| Formula | Space group | Method | Result |
|---|---|---|---|
| Al₂Au₄CaSr | C2/m, No. 12 | DFT-r2SCAN | average distance from Ca to its 8 nearest neighbors 3.226 angstrom; average distance from Sr to its 8 nearest neighbors 3.263 angstrom |
| clinopyroxene FeCaGe₂O₆ | - | DFT-r2SCAN | average distance from Ca to its 8 nearest neighbors 2.489 angstrom |